First-principles data

crystal; case; theory; remark; shortest Si–Cl bond length [Å]; largest bonded Si–Cl distance [Å]; interatomic distance of the Si-N bond (adsorbate to substrate) [Å]; height h above the top non-H atom of the adsorbate-free slab [Å]
β-Si3N4(0001) with 6.0 NH2 and 6.0 NH per nm²; Si atom (bonded to 2 Cl, and to N of the surface) of intact adsorbed SiCl2, coverage 0.67 per nm²; r2SCAN+rVV10; at best metastable, as a reacted form is lower; 2.17; 2.18; 1.93; 1.7